Calculated properties

At the r2SCAN+rVV10 level, ordered Hg0.5Cd0.5P2 [P21/c] shows a ρ of 5.25 g cm⁻³, a decomposition energy ΔEd (compound minus competing phases) of 43 meV atom⁻¹ and a cohesive energy per atom of 2.78 eV per atom.

According to r²SCAN, the Hf2LaBaN4(001) surface [P4/nmm] has an electron work function of 2.4 eV.

According to r²SCAN, Sn2Rh3Y [P6/mmm] has a shear modulus G of 79 GPa and a Young modulus of 202 GPa.

At the HSE06 with spin-orbit coupling level, Na2MgSbBr [P-3m1] shows a computed energy band gap of 1.4 eV.

At the r2SCAN+rVV10 level, a neutral Te vacancy in MgHgTe2 [R3m] shows a change in total cell magnetization due to one vacancy of 0.00 μ_B.

At the r²SCAN level, ZrBe2Ba2O6 [C2/m] shows an atomic volume of 13 Å3/atom.

According to r²SCAN, Ga5ZnNi6 [P6/mmm] has a net magnetic moment μ of 0.0 μB/atom.

According to r²SCAN, ZrSi2N4 [R-3m] has a net magnetic moment μ of 0.0 μB/atom.